| Formula | Case | Functional | Remark | Band position (harmonic approximation) [1/cm] |
|---|---|---|---|---|
| alpha-cristobalite SiO₂ (101) surface carrying 4.9 × 10¹⁴ single silanols/cm² | band of the Si-O stretch of O bonded to Hf and Si (mixed with the symmetric N-C stretch of CH3 bonded to N; the lower in wavenumber of 2 such; one mode per cell) at the reacting site after the step Hf-O-H* + SiH(NMe2)3 → Hf-O-SiH(NMe2)2* + HNMe2 (earlier: HfCl4 binds at O-H and loses Cl as HCl, then H2O replaces the grafted group's Cl with OH, releasing HCl (three times)), slab model with a cell area of 1.6 nm² | rev-vdW-DF2 | such values missed their lab check in r2SCAN+rVV10; the product may have lower forms | 908 |